DFT results

Crystal  Symmetry  Case  Functional  Computed electronic band gap [eV]
strontium lutetium tungsten oxide (Sr2LuWO6)  C2/m  shear strain of +4.5% between the [100] and [010] directions  HSE06  0.00